First-principles data

We ran DD-PBE0 on HSE06 geometries on Mg on Al's site next to interstitial Cu in alpha-Al2O3 (R-3c) (charge -1, spin 1/2, about C3 symmetry, nucleus: Mg with 6 O at 1.91 to 2.20 Å, part of the defect, 2.48 Å from the atom with the most spin) (remark: this charge is never the stable one) and found that its ²⁵Mg quadrupolar coupling constant CQ is 13.1 MHz and its net spin within the atom's Voronoi cell is 0.000 electrons.